When the formation of H2SO4 and SiH(OH)2(OGeH3) from S(O)2(OH)(OOH) and SiH(OH)2(GeH3) in aqueous solution (solutes in molecular (undissociated) form, 1 M in pure water, implicit solvation only) is calculated with PBE0-D3(BJ)/SMD//B3LYP-D4 (remark: checked against only a few measurements), the Gibbs energy of reaction at 25 °C is -475.6 kJ/mol.
We ran ωB97X-D3(BJ) on the product complex of the gas-phase abstraction Sb(N(CH3)2)3 + O → Sb(CH3NCH2)(N(CH3)2)2 + OH (triplet state) and found that its entropy at 298 K and 1 bar relative to the separated reactants is -84.9 J/(mol K), its Sb-O distance (additional bond between the two reactants) is 1.97 Å, its Sb-O Mayer bond order (additional bond between the two reactants) is 0.96, its total Hirshfeld charge on the first reactant's atoms is 0.36 e and its net spin population on the first reactant's atoms is 1.98.
We ran r2SCAN+rVV10 on the band of the bend of OH bonded to Si (mixed with the Si-O stretch of OH bonded to Si; motion of the slab's own bonds; the 3rd highest in wavenumber of 3 such; 2 modes per cell) at the reacting site before the step O-H* + SiH3(NiPr2) → O-SiH3* + HNiPr2 on amorphous SiO2 with 4.1 OH per nm² (1.5 nm² cell) (remark: such values missed their lab check in r2SCAN+rVV10; one small patch, and a learned potential made the glass) and found that its harmonic wavenumber (intensity-weighted mean) is 862 cm-1.
We ran DD-PBE0 on HSE06 geometries on Sc on Al's site next to Zr on Al's site in wurtzite AlN (P63mc) (charge 0, spin 1/2, about C1 symmetry, nucleus: Al with 4 N at 1.88 to 1.89 Å, 3.2 Å from the atom with the most spin) and found that its quadrupole coupling eQVzz/h of ²⁷Al is 1.67 MHz and its net spin on the atom (in its Voronoi cell) is 0.004 electrons.
We ran hybrid DFT (HSE06) on Sn_Te in Bi3SbTe6 (R-3m) (ordered alloy, Wyckoff position 6c coordinated by 3 Bi atoms at 3.07 Å on average) (remark: a charge may not be stable; spin-orbit coupling matters here, and is left out; this method missed its lab check) and found that its transition level above valence band (+4/0) is 0.25 eV and its transition level below conduction band (+4/0) is 0.47 eV.
We ran DFT (r2SCAN) on an O atom (bonded to 2 Ga; 3.95 Å from the defect) at interstitial H (charge -1; as a hydroxyl; nearest metals Ga at 2.4 Å, Ga at 2.5 Å, Ga at 2.5 Å, Ga at 2.7 Å and Ga at 2.8 Å) in amorphous In-Ga oxide (In:Ga = 1:5) (remark: such values missed their lab check; a learned potential made the glass; metals trap two of the electrons, and in HSE06 such forms are almost never as stable as charge +1) and found that its quadrupole coupling C_Q of ¹⁷O is -6.13 MHz and its field-gradient asymmetry η is 0.84.
When the reaction O-H* + PCl3 → O-PCl2* + HCl (first ligand exchange) on hydroxylated α-Al2O3(0001) slab carrying 15.3 bridging OH groups per square nanometre (periodic cell with a 1.37 nm² cross section) is calculated with rev-vdW-DF2//r2SCAN+rVV10 (remark: r2SCAN+rVV10 missed its lab check on barriers), the activation barrier (from the adsorbed state) is 0.56 eV, the transition-state energy (relative to the separated reactants) is -0.01 eV, the reverse barrier (from the adsorbed products) is 1.02 eV and the overall barrier (largest rise from any state to a later one, desorption included) is 0.60 eV.
We ran HSE06 on r2SCAN geometries on a Zn atom (bonded to 3 O; to 4 O without the defect; 1.60 Å from the defect) at an O vacancy (charge 0; the missing O was bonded to 1 Ga and 2 Zn; nearest metals Zn at 1.6 Å, Ga at 1.6 Å, Zn at 2.1 Å, Zn at 3.3 Å and Ga at 3.3 Å) in amorphous mixed oxide of indium, gallium and zinc in the atomic proportions 1:1:2 (remark: such values missed their lab check; a learned potential made the glass; includes a lasting rearrangement of the glass; the sign means little, as η is near 1) and found that its quadrupole coupling C_Q of ⁶⁷Zn is 11.9 MHz.